Simulation summary

* GaPt2LaSi (P4/nmm), (111) surface: DFT (r2SCAN) work function 3.8 eV